Calculated properties

- aluminium orthovanadate in C2/m, monoclinic: r²SCAN+U formation energy per atom -2.78 eV atom⁻¹
- Ho7FeNi8Sb8 in F-43m: DFT (r2SCAN) compression modulus 102 GPa